Simulation summary

Compound & Case & Functional & Remark & Core-level C 1s binding-energy shift (relative to C on Si's site at charge 0) [eV] \\
\hline
α-quartz SiO2 & substitutional C on the Si site adjacent to substitutional N on the O site, charge -1, atom: C with 1 N at 1.32 Å and 3 O at 1.45 to 1.49 Å, part of the defect & PBEsol ΔSCF on r2SCAN geometries & such values missed their lab check & -3.02 \\